Computed values

* ScTiN2 (space group I4_1/amd, tetragonal), spin-orbit: if heavy: r²SCAN resistivity at 300 K of a square wire 8 nm wide in r2SCAN, with any correction for spin-orbit coupling 29.7 μΩ cm
* Li3GaH (space group Pm-3m), spin-orbit: if heavy: r²SCAN resistivity at 300 K of a square wire 8 nm wide in r2SCAN, with any correction for spin-orbit coupling 27.0 μΩ cm
* Y3C2 (space group P-3m1, trigonal): r²SCAN resistivity at 300 K of a square wire 8 nm wide in r2SCAN, with any correction for spin-orbit coupling 53.9 μΩ cm, Drude lifetime of the electrons at 300 K in r2SCAN, with any correction for spin-orbit coupling 28.1 fs, phonon-limited resistivity at 77 K by Ziman's formula 4.71 μΩ cm, plasma energy in r2SCAN, with any correction for spin-orbit coupling 2.03 eV, rise of the phonon-limited resistivity with temperature at 300 K in r2SCAN, with any correction for spin-orbit coupling 0.408 % per K, ratio of the highest to the lowest resistivity by direction in r2SCAN, with any correction for spin-orbit coupling 10.02
* PdZn3 (space group I4/mmm, tetragonal), spin-orbit: if heavy: r²SCAN resistivity at 300 K of a square wire 8 nm wide in r2SCAN, with any correction for spin-orbit coupling 19.1 μΩ cm